Calculated properties

PET-OMat-S (machine-learned potential) gives Cs4Co2Se3SF2 (Cm, No. 8) a transverse speed of sound in a polycrystal of 1.974 km/s and an elastic Debye temperature of 225.3 K. PBEsol predicts that PbCdHg2Se4 (I-42m, No. 121) has a transverse speed of sound in a polycrystal of 0.835 km/s and an elastic Debye temperature of 90.09 K.